HSE03 gives Al5N2PAs2 in R3m a volume per atom of 17.0 Å^3/atom. r²SCAN+SOC gives Ag1 Ba1 Ga2 Zn1 in I4̄m2, #119 a volume per atom of 22.7 Å^3/atom. rMS-RPBEl gives LT-TiPtGe a volume per atom of 17.6 Å^3/atom. PET-OMat-S (machine-learned potential) gives BeTe in P42/mnm (at 1 GPa) a volume per atom of 23.5 Å^3/atom. r²SCAN predicts that Ir1 Ni1 Pd1 Ta1 in I4̄m2, #119 has a volume per atom of 14.2 Å^3/atom. GGA-PBEsol gives Sc3AlN4 in Pm-3m (at 2 GPa) a volume per atom of 10.5 Å^3/atom. r²SCAN gives Mg3 O8 Ta2 in R3̄m, #166 a volume per atom of 12.0 Å^3/atom. vdW-DF3-opt1 gives Ge7 Si1 in Cm, #8 a volume per atom of 22.5 Å^3/atom.